Calculated properties

With r2SCAN, we obtain for Ti→Ir substitution (Ti in place of Ir) at the Σ3 (112)[1-10] symmetric tilt GB in CsCl-structure IrAl (substituting for Ir 1.4 Å from the boundary plane, one solute atom per 0.88 nm²) (remark: not checked against measurements) a segregation energy E_seg (zero: solute substituting in bulk IrAl, negative: bound) of -0.50 eV.